DFT results

| compound | space group | method | E_f [eV per atom] | experimental value |
|---|---|---|---|---|
| Y6Ge2TeS3 | C2/m | r2SCAN | -1.8 | - |
| HgIn8 | I4/mmm | r2SCAN | 0.0 | - |
| La2Cu3SnGe4 | P-4m2 | r2SCAN | -0.5 | - |
| B2 CuBe | - | r2SCAN | -0.1 | - |
| Ba2CaIrO6 | Fm-3m | r2SCAN | -2.4 | - |
| Ag6Au5Sb | C2/m | r2SCAN | 0.0 | - |
| HfZr2Pd4As4 | Pm | r2SCAN | -0.9 | - |
| Mn | P4_132 | r2SCAN | 0.0 | formation enthalpy = 2 kJ/mol (β, 298 K) |
| Ti2RhSi2 | P4/mbm | r2SCAN | -0.9 | - |
| Cs2ZnGe2O6 | C222_1 | r2SCAN | -1.9 | - |
| Au3In2Sb | Cmcm | r2SCAN | -0.2 | - |
| Na3PaNb2N6 | C2/m | r2SCAN | -1.1 | - |
| ScHf2Pd2 | P4/mbm | r2SCAN | -0.6 | - |
| La2Au4ZnSn | P-3m1 | r2SCAN | -0.7 | - |
| Gd6NpO12 | R-3 | r2SCAN+U | -3.7 | - |
| KAmSe4 | P4/nbm | r2SCAN+rVV10 | -1.2 | - |
| Hf2ON2 | P1 | r2SCAN | -2.5 | - |
| La2SbO5F | P21/c | r2SCAN | -3.1 | - |
| InBr2F | Immm | r2SCAN+rVV10 | -1.6 | - |
| V3CrIr4 | Cmmm | r2SCAN | -0.5 | - |
| CuZnV2O7 | C2 | r2SCAN | -2.1 | - |
| Cu3S2 | Cm | r2SCAN | -0.2 | - |
| LaBi4Fe5O15 | P1 | r2SCAN+U | -1.8 | - |
| La2Pt3SnGe4 | P-4m2 | r2SCAN | -0.9 | - |